Computed values

Ag₃AuS₂ [#214] / r²SCAN / density: 8.32 g/cm³ / energy above competing phases: 3 meV/atom / cohesive energy: 3.12 eV/atom [experiment: Ag3AuS2 (uytenbogaardtite, R-3c): density = 8.3 g/cm³]
Cs₂PdAs₂ [#63] / r2SCAN+rVV10 / density: 5.50 g/cm³ / energy above competing phases: 223 meV/atom / cohesive energy: 2.86 eV/atom / states at Fermi level: 0.82 per eV per atom
BiAsTeS₂ [#160] / r2SCAN+rVV10 / density: 6.15 g/cm³ / energy above competing phases: 31 meV/atom / cohesive energy: 3.08 eV/atom
Ir2ZnAl [P4/mmm] / GGA-PBEsol / density: 14.84 g/cm³ / states at Fermi level: 0.22 per eV per atom